Simulation summary

Task: estimate the DFT (r2SCAN) result for Mo substituting for Al at the Σ3 (112)[1-10] symmetric tilt grain boundary in RhAl with the CsCl structure (one solute atom per 0.87 nm²) (remark: not checked against measurements).
Answer: Rice-Wang embrittlement energy per solute atom, signed negative for embrittlers and positive for cohesion enhancers, solute at its lowest-energy site on either fracture surface -0.54 eV, ΔW_sep per unit area with the solute on its preferred fracture surface, at the most stable site -0.10 J/m^2 and fracture-surface segregation energy, lowest over the sites of both surfaces, relative to substitutional solute in bulk RhAl (negative = attractive) -1.18 eV

Q: What does ωB97M-V/SMD//B3LYP-D4 give for the breaking of the Si-N bond in a cluster model of SiCN, Si(NH2)3-NHSi(CH3)3, on reaction with H3PO4 in the aqueous phase (3 further explicit waters, etchant at 1 mol/L, associative path) (remark: this method missed its lab check)?
A: The electronic energy of the entrance-channel complex relative to the separated-reactant asymptote is -90.8 kJ mol⁻¹, the electronic energy change from the separated reactants to the first transition state (forming the Si-O bond) is -83.5 kJ mol⁻¹, the electronic energy of the first intermediate (adduct) relative to the separated reactants is -89.3 kJ mol⁻¹, the electronic energy of TS2 (2 H transfers) relative to the separated reactants is -89.0 kJ mol⁻¹, the ΔE_elec of INT2 (adduct) vs. separated reactants is -138.5 kJ mol⁻¹ and the electronic energy of the third saddle point (H transfer) relative to the separated-reactant limit is -129.7 kJ mol⁻¹.

Task: estimate the vdW-DF2 result for adsorbed SiH3 on bare Cu(111) (coverage 1.14 per nm², intact).
Answer: shortest bond length between an Si atom of the adsorbate and an Cu atom of the surface 2.63 Å

Q: What does optB88-vdW//r2SCAN+rVV10 give for the reaction Cl* + PH3 → PH2* + HCl on Si(100) (2×1) reconstructed surface with every dimer atom capped by one Cl (1.18 nm² cell) (remark: not checked against measurements; the gaseous product is hardly bound there)?
A: The ΔE, separated reactants → adsorbed products is 0.71 eV.

Task: estimate the HSE06 on r2SCAN geometries result for SiC (P63mc, #186) (4H polytype, in tension along [10-10], other stresses relaxed) (remark: the same calculation in r2SCAN missed its lab check).
Answer: tensile σ_ideal (estimated at r2SCAN ε_peak) 56.3 GPa

Q: What does PBEsol (partly with r2SCAN force constants) + T-matrix and Boltzmann transport give for a Ti atom occupying an In lattice site (Ti_In) in cubic In2O3 (C2-symmetric In site, charge +1, no free-carrier scattering, 1e20 defects/cm³, 300 K, relaxation-time approximation) (remark: the same calculation in r2SCAN missed its lab check on dopants that give free carriers; the defect's scattering is probably a little low)?
A: The phonon frequency at 50% cumulative lattice thermal conductivity is 1.5 THz and the MFP at the 50% point of the phonon thermal conductivity accumulation function is 130 nm.

Q: What does CCSD(T)//ωB97X-D3(BJ) give for gaseous NO2 (name: nitrogen dioxide) (remark: not checked against measurements)?
A: The adiabatic ionization energy is 9.53 eV, the vertical first electron affinity is 1.30 eV and the VDE (anion) is 2.80 eV.

Q: What does RPBE//rev-vdW-DF2 give for MoI2* dissociation to MoI* + I* on N/Mo(110) with 10.7 N atoms/nm² (1.12 nm² cell) (remark: the layer rearranges into a lower form than its reference; the surface itself rearranges; the layer has a lower arrangement that the search missed; the barrier may be too high, as the path starts above the reactants' lowest state; the layer rearranges into a higher form than its reference, and a lower one may exist)?
A: The reverse reaction barrier with respect to separately adsorbed products is 2.24 eV.

Task: estimate the r2SCAN+rVV10 result for a C atom (in a molecule with no bond to the surface; bonded to 3 H and C) of intact adsorbed acetic acid on hydroxylated α-Al2O3(0001), with 15.3 bridging OH per nm² (coverage 0.73 per nm²).
Answer: bond length d(C-H) 1.09 Å, bond distance R(C–C) 1.50 Å and height z (z = 0 at the top heavy atom of the adsorbate-free surface) 4.5 Å

Task: estimate the r2SCAN on r2SCAN+rVV10 geometries result for a surface O atom (bonded to Ir, and to Ta of the adsorbate; 0.8 Å above the adsorbate-free surface's top heavy atom) beside reacted TaCl5 (split into Cl4Ta (on Ir and O) and Cl (on Ir)) on Ir(111)-(2×2)-O (θ = 1/4, fcc sites) (coverage 0.98 per nm²) (remark: other products may be lower).
Answer: ground-state QTAIM charge of O -0.91 e and Bader charge on O in the core-hole state, including the charge of the hole -0.63 e

Task: estimate the HSE06 on r2SCAN+rVV10 geometries result for a (101)-oriented TiO2/GeO2 superlattice in the rutile structure (1 and 1 cation planes in turn, stress-free, space group P21/c) (remark: not checked against measurements).
Answer: calculated energy gap 3.25 eV

Q: What does r2SCAN+rVV10 give for ferroelectric orthorhombic (Pca2_1) Hf0.5Zr0.5O2 with 1.56% uncompensated oxygen vacancies (per O site) ((001) film at -2% biaxial strain, one quasi-random Hf16Zr16O63 cell, uniform polarization reversal with the polar and spacer layers swapping roles)?
A: The volume per cation at the transition state is 32.60 Å^3 and the calculated energy gap (at the transition state) is 1.67 eV.

Task: estimate the PBE0-D3(BJ)/SMD//B3LYP-D4 result for the aqueous-phase reaction Si(SiH3)(SnH3)(OH)-SiH3 + F⁻ (Si–Si cleavage, SiGeSn cluster model) (3 further explicit waters, etchant at 1 mol/L, associative path) (remark: this method missed its lab check).
Answer: Gibbs free energy of the product complex relative to the separated reactants at 25 °C -31.7 kJ mol⁻¹

Task: estimate the r2SCAN-D4//ωB97X-D3(BJ) result for the gas-phase dissociative ionization e⁻ + SiMe3(nBu) → SiMe3 + nBu⁺ (rearranged) + 2 e⁻ (remark: not checked against measurements).
Answer: thermochemical reaction threshold ΔE(0 K) 10.56 eV

Q: What does r2SCAN+rVV10 give for a rearranged form of amorphous SiO2 with OH, after adsorbing 2.8 HF per nm² (1.45 nm² cell) (remark: a rebuilt layer, which a real surface needn't reach; one patch of a glass that a learned potential made)?
A: The Q_Bader (mean) of added F bound to 1 Si is -0.86 e and the d(F-Si), mean for added F bonded to 1 Si is 1.575 Å.

Q: What does r2SCAN with HSE06 band edges give for a Pb atom occupying a Ti lattice site (Pb_Ti) in rutile TiO2 (P42/mnm, #136)?
A: The zero-phonon energy for hole capture at a centre of charge -2 is 2.44 eV, the lattice reorganization energy λ (h⁺ capture, initial q = -2) is 0.69 eV, the mean energy of the phonons coupled to hole capture by a centre of charge -2 is 67 meV, the Huang–Rhys factor (lower bound) for hole capture in the -2 charge state is 10.3, the classical nonradiative hole-trapping barrier (defect charge -2 before capture) is 1.10 eV and the emission linewidth at room temperature for hole capture by the -2 charge state is 0.55 eV.

Task: estimate the r2SCAN ΔSCF on r2SCAN+rVV10 geometries result for a C atom (in C2H6Si; bonded to 3 H and Si; C-Si 1.86 Å) of the adsorbed product of the step O-H* + O-SiMe2(NMe2)* → (O)2SiMe2* + HNMe2 (earlier: SiMe2(NMe2)2 binds at O-H and loses NMe2 as HNMe2) on amorphous InGaZnO4 with 6.9 OH per nm² (coverage 0.86 per nm²) (remark: its lab check passed, but had no case like this; one small patch, and a learned potential made the glass; the surface is metastable, as it has a lower form; the product may have lower forms).
Answer: C 1s binding energy (referenced to the vacuum level of the adsorbate-free surface, calibrated to one measured line) 288.78 eV

Q: What does r2SCAN-D4/SMD//B3LYP-D4 give for the aqueous cleavage of the Si-O bond of Si(OH)2F-OSi(OH)3 (a cluster model of SiO2) by water (helped by NH3) (3 further explicit waters, etchant at 1 mol/L, associative path) (remark: this method missed its lab check)?
A: The ΔG‡(25 °C, largest rise from reactants or any earlier minimum) is 44.1 kJ mol⁻¹ and the base-10 logarithm of the per-bond Eyring rate in s⁻¹ at 25 °C and an etchant concentration of 1 mol L⁻¹ is 5.1.

Task: estimate the harmonic transition-state theory on rev-vdW-DF2 result for the reaction MoF* + H* → Mo* + HF* on Si-terminated tetragonal MoSi2(112) (remark: this method missed its lab check on barriers; the saddle is only one stage's, and another may be higher; DFT didn't follow the whole path).
Answer: log10 of the forward rate coefficient in s⁻¹ per surface site at 200 °C, for unit coverages of the reactants -8.8, log10 of the forward rate coefficient in s⁻¹ per surface site at 300 °C, for unit coverages of the reactants -4.9, log10 of the forward rate coefficient in s⁻¹ per surface site at 400 °C, for unit coverages of the reactants -2.1 and log10 of the reverse rate coefficient in s⁻¹ per surface site at 300 °C, for unit coverages of the reacting species 12.4

Q: What does RPBE ΔSCF on r2SCAN+rVV10 geometries give for an S atom (bonded to H and C, and to Ru of the surface; donating an H bond to O) of intact adsorbed EtSH on Ru(0001), with a quarter layer of O in hcp hollows (2×2) (coverage 0.99 per nm²) (remark: not checked against measurements)?
A: The core-level S 2p3/2 binding-energy shift (relative to S bonded to H and C in gaseous EtSH, after adding the adsorbate-free surface's work function) is -0.84 eV.

Task: estimate the HISS result for interstitial H near the interface of amorphous Al2O3 on amorphous InGa3Zn2O8 (0.6 Å into the amorphous Al2O3 from interface 1, bonded to 1 O at charge +1, bonded to 2 O at charge -1, Fermi level at the VBM of amorphous InGa3Zn2O8, against H2 molecules) (remark: one site in one model; the H stays a proton, with its electrons on the stack's own atoms; not checked against measurements).
Answer: E_form(q = 0) 2.04 eV and E_form(q = -1) 4.63 eV

Task: estimate the r2SCAN-D4/SMD//B3LYP-D4 result for the aqueous cleavage of the Si-O bond of Si(OH)2F-OSi(OH)3 (a cluster model of SiO2) by HF (3 further explicit waters, etchant at 1 mol/L, associative path) (remark: this method missed its lab check).
Answer: Gibbs energy change ΔG for forming the prereaction complex from the separated reactants at 25 °C -0.9 kJ mol⁻¹, free energy of the Si–F bond-forming transition state TS1 relative to the isolated reactants at 25 °C 28.6 kJ mol⁻¹, G_rel of the 1st intermediate (adduct, T = 25 °C, referenced to separated reactants) 7.9 kJ mol⁻¹, relative free energy of the second transition structure (H transfer) at 25 °C, with the sum of the isolated reactants set to zero 25.3 kJ mol⁻¹, free energy of intermediate 2 (an adduct) with respect to the isolated reactants at 25 °C 26.4 kJ mol⁻¹ and ΔG(separated reactants → Si-O cleavage TS3) at 25 °C 33.8 kJ mol⁻¹

Task: estimate the DFT (r2SCAN) result for an O atom (neighbours Zn at 1.90 Å (which has 2 O), Zn at 2.08 Å (4 O), Zn at 2.12 Å (4 O), Zn at 2.18 Å (4 O), Zn at 2.23 Å (5 O); 3.05 Å from the defect) at an O vacancy (charge +1; the missing O was bonded to 1 Ga and 3 Zn; nearest metals Zn at 1.7 Å, Zn at 2.0 Å, Zn at 2.6 Å, Ga at 2.7 Å and Ga at 3.4 Å) in amorphous mixed oxide of indium, gallium and zinc in the atomic proportions 1:3:6 (remark: not checked against measurements; a learned potential made the glass; this form is never the stable one in HSE06).
Answer: isotropic ¹⁷O hyperfine constant a_iso -43.8 MHz, ¹⁷O hyperfine coupling A_xx (smallest-magnitude principal value) -32.5 MHz, intermediate-magnitude ¹⁷O A-tensor principal component -33.3 MHz and ¹⁷O hyperfine principal value (largest in magnitude) -65.5 MHz

Task: estimate the PBEsol on rescaled r2SCAN geometries result for the H interstitial (H_i) in OsAl (Pm-3m, #221) (under 1 bar of H2, if no compound forms) (remark: not checked against measurements).
Answer: log₁₀ solubility of H (H/host atomic ratio) at 100 °C -9.6, log₁₀ solubility of H (H/host atomic ratio) at 400 °C -6.6 and log₁₀ solubility of H (H/host atomic ratio) at 800 °C -5.2